DFT results

We ran HSE06 on K$_6$InF$_{12}$ (potassium indium fluoride) (#148) and found that its theoretical smallest direct band-gap energy E$_g$,dir is 3.48 eV.